Simulation summary

* gas-phase dissociative ionization e⁻ + AsH(OMe) → As(OMe)⁺ + H + 2 e⁻: ωB97M-V//ωB97X-D3(BJ) (remark: not checked against measurements) thermodynamic energy threshold E_thr at 0 K 10.79 eV
* gas-phase dissociative electron attachment e⁻ + PH2(OEt) → PH(OEt)⁻ + H: r2SCAN-D4//ωB97X-D3(BJ) (remark: not checked against measurements) thermodynamic energy threshold E_thr at 0 K 2.44 eV
* the gas-phase dissociative electron attachment e⁻ + H3PO4 → PO(OH)2⁻ + OH, parent molecule: phosphoric acid: ωB97M-V//ωB97X-D3(BJ) (remark: not checked against measurements) thermodynamic energy threshold E_thr at 0 K 2.72 eV
* the gas-phase dissociative ionization e⁻ + GeH2(NH2) → GeH2⁺ (as loosely held pieces) + NH2 + 2 e⁻: ωB97M-V//ωB97X-D3(BJ) (remark: not checked against measurements) thermodynamic energy threshold E_thr at 0 K 11.22 eV
* the gas-phase ion-pair formation e⁻ + ZnEt2(NCMe) → ZnEt(NCMe)⁺ + C2H5⁻ + e⁻, NCMe: acetonitrile: ωB97M-V//ωB97X-D3(BJ) (remark: not checked against measurements) thermodynamic energy threshold E_thr at 0 K 7.87 eV
* gas-phase ion-pair formation e⁻ + Mo(NtBu)2(NH2) → Mo(NtBu)2⁺ + NH2⁻ + e⁻: r2SCAN-D4//ωB97X-D3(BJ) (remark: not checked against measurements) thermodynamic energy threshold E_thr at 0 K 9.54 eV
* electron-impact dissociative attachment of SiCl(NH3) gas forming Si(NH3) and Cl⁻: ωB97M-V//ωB97X-D3(BJ) (remark: not checked against measurements) thermodynamic energy threshold E_thr at 0 K 0.82 eV
* dissociative electron ionisation of an isolated BCl2(OH) molecule into BCl(OH)⁺, atomic chlorine and 2 outgoing electrons: PBE0-D3(BJ)//ωB97X-D3(BJ) (remark: not checked against measurements) thermodynamic energy threshold E_thr at 0 K 12.22 eV
* dissociative electron attachment to gas-phase Ga(SiH3) giving Ga⁻ + SiH3: ωB97M-V//ωB97X-D3(BJ) (remark: not checked against measurements; an atom's spin-orbit lowering may be too small) thermodynamic energy threshold E_thr at 0 K 2.09 eV
* gas-phase dissociative ionization e⁻ + GeMe3(OSiMe3) → GeMe2(OSiMe3) + CH3⁺ + 2 e⁻: B2GP-PLYP-D3(BJ)//ωB97X-D3(BJ) (remark: not checked against measurements) thermodynamic energy threshold E_thr at 0 K 13.17 eV
* gas-phase dissociative ionization e⁻ + AuMe(CO) → AuMe⁺ + CO + 2 e⁻: r2SCAN-D4//ωB97X-D3(BJ) (remark: not checked against measurements) thermodynamic energy threshold E_thr at 0 K 11.16 eV
* gas-phase dissociative electron attachment e⁻ + Ta(CH2Ph)Cl4 → TaCl4 + CH2Ph⁻: r2SCAN-D4//ωB97X-D3(BJ) (remark: not checked against measurements) thermodynamic energy threshold E_thr at 0 K 1.10 eV